Calculated properties

With MS-B86bl, we obtain for the Ba-Ca-Zn-Ag compound Ba₂Ca₆Zn₃Ag in I4mm, #107 (remark: doubtful: it includes the strain energy of another functional's geometry) a formation energy referenced to the P4mm phases of BaCa₃Zn₂ and BaCa₃Ag₂ of -1.493 meV atom⁻¹.